HSE03 gives the (010) surface of YScFe2CGe2 (Cm) (5.8 Å film) (remark: doubtful) an electron work function of 4.1 eV.
WC predicts that In3GaSb2As2 (Amm2) has a formation energy from the elements of -0.1 eV per atom.
r²SCAN predicts that Re at the W position (Re_W) (next to 8 V and 6 W) in TaV2W3 (P4/mmm) (1 in 12) has a unit-cell edge length a of 3.117 Å, a c lattice constant of 9.367 Å, a mean distance between the dopant and its 14 nearest neighbours of 2.844 Å and a ΔV_atom/V_atom of -0.434 %.
r2SCAN+D3(BJ) gives Hg at the Zn position (Hg_Zn) in Pd8Zn2P (P4/mmm) (1 in 8) a ΔE_sub of 0.7 eV.
r²SCAN predicts that TlNi3O6 (010) (C2/m) (12.7 Å film) has a computed bandgap of 0.2 eV.
HSE gives a neutral interstitial He atom (He_i) in Ta4CoSi (P4/mcc) (24-atom cell) a density of electronic states g(E) within roughly 0.4 eV on either side of the Fermi level of 0.466 states/eV per atom.
HSE predicts that AlIn2GaP3Sb (Pm) has a bulk modulus B0 of 69 GPa.
GGA-PBEsol gives Tl2MnBr2Cl4 (I4/mmm) an atomic volume of 26 Å3/atom.
r²SCAN gives AlGaPSb (Pm) an atomic volume of 24 Å3/atom.
r²SCAN predicts that Ti substituting for Sc in Na3ScF6 (P21/c) (1 in 4) has a total spin moment ms of the cell of 1 μ_B and a highest spin magnetic moment among all atomic sites of 0.776 μ_B.
HSE predicts that SrMg2O3 (100) (Immm) (10.0 Å film) has a surface energy σ of 1.4 J/m2.
SevenNet-0 (machine-learned potential) gives CaZnCdTeO6 (R3) a Debye temperature from elastic wave velocities of 412.0 K.
HSE gives Nb at the Hf position (Nb_Hf) in HfRh3Ge2 (P6_3/mmc) (1 in 6) a ΔE_sub of 1.5 eV.
HSE predicts that RuRhCoAl (P3m1) (remark: doubtful: it includes the strain energy of another functional's geometry) has a formation energy from the elements of -0.4 eV per atom.
rVV10 gives Ge2Bi2Te5 (R3m) a computed width of the largest electronic gap close to EF of 0.267 eV and a computed HOMO-LUMO gap of 0.267 eV.
GGA-PBEsol predicts that HfZrNb2Sn2 (I4mm) has a formation energy from the elements of -0.4 eV per atom.